Computed values

Calculations on an antimony substitutional on germanium (next to 4 Ge) in tetragonal Ge2Si (space group I-4m2, No. 119) (1/20 substitution) with PBEsol yield a ΔE_sub of 0.9 eV.
Calculations on an aluminum substitutional on zinc in rutile ZnF2 (space group P42/mnm, No. 136) (1/8 substitution) with PBE yield a ΔE_sub of -2.4 eV.
With PET-OMat-S (machine-learned potential), we obtain for a silver substitutional on rhenium in orthorhombic TaRe (space group Cmmm, No. 65) (1/16 substitution) a ΔE_sub of 1.7 eV.
With r2SCAN, we obtain for a gold substitutional on silver in α′-Ag3In (1/24 substitution) a ΔE_sub of -0.3 eV.
With PBEsol+D3, we obtain for Sb substituting for Si in alpha-cristobalite SiO2 (space group P43212) (1 in 8) (remark: doubtful: it includes the strain energy of another functional's geometry) a ΔE_sub of 5.9 eV.
Calculations on an iodine substitutional on selenium (next to 3 Sc) in trigonal Pb2Sc2Se5 (space group P-3m1, No. 164) (1/20 substitution) with rev-vdW-DF2 yield a ΔE_sub of -0.2 eV.
With PET-MAD-S 1.6 (machine-learned potential), we obtain for a lithium substitutional on mercury (next to 3 S and 1 Te) in rhombohedral ordered HgS0.5Te0.5 (space group R3m, No. 160) (1/14 substitution) a ΔE_sub of -1.8 eV.
With SevenNet-l3i5 (machine-learned potential), we obtain for a silicon substitutional on phosphorus in rhombohedral InGaPAs (space group R3m, No. 160) (1/7 substitution) a ΔE_sub of 1.3 eV.
Calculations on a phosphorus substitutional on nitrogen (site 1 of 4) in rhombohedral Ga2InN3 (space group R3, No. 146) (1/12 substitution) with MACE-MPA-0+D3(BJ) (machine-learned potential) yield a ΔE_sub of 1.2 eV.
With PBEsol, we obtain for a nitrogen substitutional on oxygen (site 2 of 6) in monoclinic TaNbO5 (space group P2/m, No. 10) (1/20 substitution) a ΔE_sub of 4.9 eV.
With PBE+D3(BJ), we obtain for an antimony substitutional on selenium (next to 3 Nb) in hexagonal NbMoSe4 (space group P-6m2, No. 187) (1/16 substitution) a ΔE_sub of 1.6 eV.
Calculations on Y substituting for In in Al3InN4 (space group Pm-3m) (1 in 4) with PBE yield a ΔE_sub of -3.0 eV.